Simulation summary

Heusler HfNi2Al in Fm-3m, (110) surface, 6.4 Å film by HSE06 (remark: doubtful: it includes the strain energy of another functional's geometry) → specific surface energy 1.81 J m⁻²
monoclinic K2MoO2S2 in C2/c, (001) surface, 12.3 Å film by r2SCAN+rVV10 → specific surface energy 0.27 J m⁻²
tetragonal TiNi8 in I4/mmm, (100) surface, 3.7 Å film by MEAM (force field) → specific surface energy 2.32 J m⁻²
tetragonal Nb2MnPd in P4/mmm, (110) surface, 4.1 Å film by HSE06 (remark: doubtful: it includes the strain energy of another functional's geometry) → specific surface energy 2.32 J m⁻²
tetragonal HfTaSi in P4/nmm, (100) surface, 5.7 Å film by PET-MAD-S 1.6 (machine-learned potential) → specific surface energy 2.55 J m⁻²
ScRhCu2 in I4/mmm, (100) surface, 7.3 Å film by HSEsol (remark: doubtful: it includes the strain energy of another functional's geometry) → specific surface energy 1.96 J m⁻²
WIrCo2 in Cmcm, (110) surface, 9.1 Å film by optB88-vdW (remark: doubtful: it includes the strain energy of another functional's geometry) → specific surface energy 3.05 J m⁻²
triclinic HgTl4S2 in P-1, (100) surface, 3.9 Å film by r2SCAN+SOC (remark: doubtful: it includes the strain energy of another functional's geometry) → specific surface energy 0.21 J m⁻²